a-Y2Si2O7, reaction Y-O + H2O → Y-OH + H-O of one molecule with one Y-O bond, at one 2.37 Å bond picked as typical, with the attacked Y bonded to 7 O, and the leaving O to 1 Si and 2 Y at angles of 87° and 129° to the bond, with the molecule beside it, before it reacts by r2SCAN+rVV10 (remark: a learned potential made the glass; other bonds change too) => Bader atomic charge Q of the attacked yttrium centre 2.30 e, q_Bader(leaving O) -1.55 e, q_Bader(O of the molecule) -1.33 e, partial charge (Bader) on the transferred H 0.65 e